MACE-MPA-0 (machine-learned potential) gives a substitutional scandium impurity at the manganese site (Sc_Mn) in hexagonal Mn₃Ge (1 in 18) a substitution energy of -0.12 eV.
GGA-PBEsol predicts that a neutral Ru vacancy in Cs2RuCl5Br [I4mm] (36-atom cell, from the pure elements) has a formation energy of 3.25 eV.
GGA-PBEsol predicts that Ag3Cu3Pt [Cmcm] has a volume of 14.2 Å³/atom.
r²SCAN predicts that neutral antisite titanium on the platinum sublattice (Ti_Pt) in TiIrPt₂ [P4/mmm, No. 123] (32-atom cell) has a mean outward shift of the defect site's first shell of neighbours of -0.003 Å and a largest shift of a host atom of 0.103 Å.
LDA+U gives the PbCuF₄ (010) surface [C2/m, No. 12] (5.7 Å film) (remark: doubtful: the cells may differ in a second way, such as a distortion that only some of them made, so their differences needn't come from the stated change) an electron affinity of 5.62 eV.
LDA gives the (100) surface of Co7Cu [Imm2] (6.1 Å film) a density of states within about 0.2 eV of the Fermi level of 1.258 states/eV per atom, a spin polarisation near the Fermi level of -74.52 % and a largest spin moment on one atom of 1.886 μB.
r²SCAN predicts that a substitutional nitrogen impurity at the oxygen site (N_O) in MnRhAsO [P4/nmm, No. 129] (1 in 8) has a lattice constant a of 3.944 Å, a lattice constant c of 8.920 Å, a mean distance from the doped site to its 4 nearest neighbours of 1.962 Å and a change in volume per atom of -0.455 %.
r²SCAN gives the Ag₅Cu₄ (101̄0) surface [P31m, No. 157] (4.1 Å film) a mean distance to the nearest neighbour of 2.563 Å, a distance between the film's outermost nuclei of 2.817 Å and a shortest distance between two atoms of 2.328 Å.
LDA gives a substitutional gold impurity at the zinc site (Au_Zn) (site 4 of 4) in ordered ZnS₀.₂₅Te₀.₇₅ [P3m1, No. 156] (1 in 16) (remark: doubtful) a net spin moment of the cell of 0.000 μB and a largest spin moment on one atom of 0.000 μB.
r²SCAN predicts that the neutral potassium vacancy (V_K) (site 1 of 2) in K₂YSbS₄ [P2/m, No. 10] (32-atom cell) has a calculated widest gap near the Fermi level of 1.789 eV and a calculated gap between filled and empty levels of 0.000 eV.
SG4 predicts that the Ba₂AuCuAs₂ (112̄0) surface [P6̄m2, No. 187] (11.0 Å film) (remark: doubtful: it includes the strain energy of another functional's geometry) has a surface energy of 0.73 J/m2.
GGA-PBEsol predicts that a substitutional zinc impurity at the aluminum site (Zn_Al) in ordered CuGa₀.₅Al₀.₅Se₂ [I4̄2m, No. 121] (1 in 5) has a substitution energy of 0.68 eV.
TM gives RuAgCuO4 [Imma] a density of states within about 0.4 eV of the Fermi level of 0.369 states/eV per atom, a spin polarisation near the Fermi level of -22.74 % and a largest spin moment on one atom of 1.655 μB.
r²SCAN gives La6PSb5 [C2/m] a volume of 34.0 Å³/atom.
MACE-MPA-0 (machine-learned potential) predicts that the Ti₆CO₂ (001) surface [Pnnm, No. 58] (8.9 Å film) has a surface energy of 1.91 J/m2.
r²SCAN gives Zr₅ZnPb₃ [P6₃/mcm, No. 193] a density of 9.562 g/cm³, a mean distance to the nearest neighbour of 2.879 Å, a lattice constant a of 8.774 Å, a lattice constant c of 5.955 Å and a mean distance from Zn to its 8 nearest neighbours of 2.802 Å.